Sc$_{3}$ZrSi$_{8}$ in Pmm2 was studied in r2SCAN meta-GGA, where its modulus of rigidity (G) equals 79.4 GPa and its Young's modulus equals 188 GPa. EuRh$_{2}$Ge$_{2}$ in I4/mmm was studied in r2SCAN meta-GGA, where its modulus of rigidity (G) equals 66 GPa and its Young's modulus equals 164 GPa. Within r2SCAN meta-GGA, U2Cr in P6/mmm is found to have a modulus of rigidity (G) of 158 GPa and a Young's modulus of 349 GPa. Within r2SCAN meta-GGA, Be$_{3}$P$_{2}$ (beryllium phosphide) in P$\bar{4}$m2 is found to have a modulus of rigidity (G) of 81 GPa and a Young's modulus of 191 GPa. CrO(OH) in R3m was studied in r2SCAN+U, where its modulus of rigidity (G) equals 53 GPa and its Young's modulus equals 140 GPa. Within r2SCAN meta-GGA, AgZnVO$_{4}$ in Pc is found to have a modulus of rigidity (G) of 13 GPa and a Young's modulus of 36 GPa. Within r2SCAN+rVV10, ScAuSi in P$\bar{6}$m2 is found to have a modulus of rigidity (G) of 76 GPa and a Young's modulus of 191 GPa. NiSi$_{2}$P$_{3}$ in Imm2 was studied in DFT (PBE), where its modulus of rigidity (G) equals 55 GPa and its Young's modulus equals 140 GPa. Within r2SCAN meta-GGA, Y$_{2}$O$_{2}$BrCl in P4mm is found to have a modulus of rigidity (G) of 26 GPa and a Young's modulus of 63 GPa. BeFe2O4 in Pnma was studied in r2SCAN+U, where its modulus of rigidity (G) equals 105.6 GPa and its Young's modulus equals 270 GPa. Within DFT (PBEsol), V$_{3}$WMn$_{8}$Al$_{2}$Si$_{2}$ in P4/mmm is found to have a modulus of rigidity (G) of 131 GPa and a Young's modulus of 335 GPa. Within r2SCAN+rVV10, RbScBr$_{3}$ in P6$_{3}$/mmc is found to have a modulus of rigidity (G) of 7 GPa and a Young's modulus of 20 GPa. ZrPtGa in P$\bar{6}$2c was studied in DFT (PBE), where its modulus of rigidity (G) equals 72.8 GPa and its Young's modulus equals 189 GPa. Within r2SCAN meta-GGA, GeAs (germanium arsenide) in C2/m is found to have a modulus of rigidity (G) of 18 GPa and a Young's modulus of 44 GPa. Within r2SCAN+rVV10, Cs$_{2}$AgCuO$_{4}$ in Amm2 is found to have a modulus of rigidity (G) of 12 GPa and a Young's modulus of 33 GPa. V$_{7}$O$_{3}$ in C2/m was studied in r2SCAN meta-GGA, where its modulus of rigidity (G) equals 98 GPa and its Young's modulus equals 247 GPa. Within r2SCAN meta-GGA, RbVO$_{3}$ (rubidium metavanadate) in Pbcm is found to have a modulus of rigidity (G) of 14 GPa and a Young's modulus of 36 GPa. When AuSn (P63/mmc) is measured, the Young's modulus is 71 GPa (δ, bulk specimen, resonance). δ-AuSn was studied in r2SCAN+rVV10, where its modulus of rigidity (G) equals 24 GPa and its Young's modulus equals 67 GPa. In the lab, TiO2 (phase not stated) shows a Young's modulus of 283 GPa (298 K, isotropic average from single-crystal elastic constants). In the lab, TiO2 (rutile, P42/mnm) shows a shear modulus of 111.5 GPa (polycrystal, 298 K). Within r2SCAN+U, ramsdellite titania in Pnma (non-spin-polarized) is found to have a modulus of rigidity (G) of 59.4 GPa and a Young's modulus of 146 GPa. ScIn$_{5}$ in Fmmm was studied in r2SCAN meta-GGA, where its modulus of rigidity (G) equals 20 GPa and its Young's modulus equals 54 GPa. Within r2SCAN+rVV10, TlHgO in C2/m is found to have a modulus of rigidity (G) of 11 GPa and a Young's modulus of 29 GPa. Within r2SCAN+rVV10, BaZnSn in P6$_{3}$/mmc is found to have a modulus of rigidity (G) of 30 GPa and a Young's modulus of 73 GPa. DyMg8 in P-3m1 was studied in DFT (PBE), where its modulus of rigidity (G) equals 10 GPa and its Young's modulus equals 28 GPa. YScIn in Pnma (non-spin-polarized) was studied in r2SCAN meta-GGA, where its modulus of rigidity (G) equals 29 GPa and its Young's modulus equals 75 GPa.